Simulation summary

| compound | symmetry | method | G-modulus [GPa] | modulus of elasticity [GPa] |
|---|---|---|---|---|
| orthorhombic BrMg2P | #33 | r2SCAN | 12 | 32 |
| tetragonal HfMgMnO4 | #91 | r²SCAN+U | 62 | 163 |
| La2YThN4 | R-3m | PBEsol | 81 | 205 |
| PtTl6Se2 | R-3 | r²SCAN+rVV10 | 10 | 28 |
| Ta2Pd3Te5 | Pnma | r²SCAN+rVV10 | 23 | 58 |
| monoclinic PtTe5 | #10 | r²SCAN+rVV10 | 25 | 62 |
| Sr2Ni9B | P6/mmm | r2SCAN | 61 | 159 |
| orthorhombic C2NTaTcW | #38 | PBEsol | 264 | 645 |
| rhombohedral CoPdPt | #166 | r2SCAN | 84 | 223 |
| Cs2CdTe2 | Ibam | r²SCAN+rVV10 | 5 | 13 |
| triclinic MoNb2O14S2 | #2 | r²SCAN+rVV10 | 33 | 79 |
| orthorhombic Ir2MoRe | #25 | r2SCAN | 228 | 567 |
| orthorhombic CaGe3Pr | #63 | r2SCAN | 19 | 52 |
| triclinic S5Si3 | #2 | r²SCAN+rVV10 | 6 | 16 |
| trigonal C8Sc3Ti6 | #162 | r2SCAN | 135 | 329 |
| tetragonal CsCu4Ni20Ta4Te4 | #123 | r²SCAN+rVV10 | 38 | 94 |
| rhombohedral Pb2Te3Tl2 | #166 | r²SCAN+rVV10 | 19 | 49 |
| CuZn6AlSe8 | F-43m | r²SCAN+rVV10 | 29 | 75 |
| Tb3Ir2Ge3 | Cmcm | r2SCAN | 56 | 144 |
| monoclinic BrClCs2F4Te | #15 | r2SCAN | 5 | 12 |
| hexagonal NOsW2 | #187 | PBEsol | 227 | 571 |
| monoclinic As8HNi7TiZr7 | #6 | r2SCAN | 74 | 193 |
| MnW18S35 | P3m1 | r²SCAN+rVV10 | 42 | 102 |
| tetragonal Bi2ILaO4 | #123 | r2SCAN | 35 | 90 |